First-principles data

Crystal & Symmetry & System & Method & net spin moment [Bohr magnetons per atom] \\
\hline
Na2CuF4 & P21/c & +1.2% biaxial strain in the (010) plane & vdW-DF & 0.14 \\
RuNiPtGa & F-43m & on the lattice of RuNiPtAl & SOGGA & 0.00 \\
FePd4Au & Pmmm & spins 90° spiral & DFT-LDA & 0.00 \\
BaCaFeO$_{6}$Sr & #119 & - & r2SCAN+rVV10 & 0.40 \\
Cl$_{6}$FeTl & #148 & spin spiral, turn angle 120° & LDA+U & 0.00 \\
PuIn3 & Pm-3m & - & DFT (PBEsol) & 0.00 \\
BaMn2PSb & I4mm & spins alternating (100) planes & DFT (PBEsol) & 0.00 \\
SiTi$_{3}$ & #225 & - & r2SCAN meta-GGA & 0.45 \\